Calculated properties

GGA-PBEsol predicts that NaCdBO3 [C2/c] (on the lattice of NaMgBO3) has a m$_{e}$* of 0.46 m_e.

r2SCAN+D3(BJ) predicts that orthorhombic H$_{2}$O$_{4}$Te [P2$_{1}$2$_{1}$2$_{1}$] ((001)-plane biaxial strain: -1.5%) has a m$_{e}$* of 0.56 m_e.

GGA-PBE predicts that orthorhombic Ge$_{3}$N$_{8}$Si$_{3}$ [Imm2] ((001)-plane biaxial strain: +1%) has a m$_{e}$* of 0.38 m_e.

WC predicts that a sheet of Bi2Te2Se has a m$_{e}$* of 0.09 m_e.

GGA-PBE gives trigonal C$_{5}$Si$_{4}$Zr [P3m1] a m$_{e}$* of 0.50 m_e.

GGA-PBEsol gives BeZnSeTe [P3m1] (-3% biaxial strain in the (0001) plane) a m$_{e}$* of 0.50 m_e.

GGA-PBEsol predicts that monoclinic Al$_{3}$InO$_{6}$ [Cm] has a m$_{e}$* of 0.32 m_e.

r2SCAN+SOC gives a 2D form of AsCl$_{2}$PSn$_{2}$ a m$_{e}$* of 0.12 m_e.

DFT-LDA predicts that rhombohedral KLiNbO$_{6}$Ta [R3] (remark: doubtful: the result may have an error that comes from the set-up or the analysis) has a m$_{e}$* of 1.32 m_e.

r²SCAN gives LaBiAl2O6 [P42/mcm] a m$_{e}$* of 0.48 m_e.

r²SCAN predicts that cubic O$_{8}$SiSnZn$_{4}$ [F$\bar{4}$3m] (sheared by +2.4% between the [110] and [001] axes) (remark: doubtful: the differences between the cells may be largely numerical noise or rounding) has a m$_{e}$* of 0.27 m_e.

PBE+D3(BJ) gives WMoSe4 [Pmmn] (+0.5% biaxial strain in the (010) plane) (remark: doubtful: the k-points may have missed a band edge, or a crossing of bands) a m$_{e}$* of 0.76 m_e.

r²SCAN gives rhombohedral HfO$_{4}$Si [R$\bar{3}$m] (+1.5% (0001) biaxial strain, out-of-plane dimension fixed) a m$_{e}$* of 0.65 m_e.

LDA (VWN) gives hexagonal MoS$_{4}$W [P$\bar{6}$m2] ((0001)-plane biaxial strain: -1.2%) a m$_{e}$* of 0.49 m_e.

DFT-LDA gives CuPt-ordered AlInP$_{2}$ [R3m] a m$_{e}$* of 0.31 m_e.

GGA-PBEsol gives GeHf2N4 [P21/m] a m$_{e}$* of 0.44 m_e.